## Pd4Te7Se (space group P3m1, #156)
HSE06 results
ΔEf: -0.39 eV/atom